Calculated properties

compound & space group & functional & formation energy per atom [eV/atom] \\
\hline
AgAlTe2 & Amm2 & PBEsol & -0.20 \\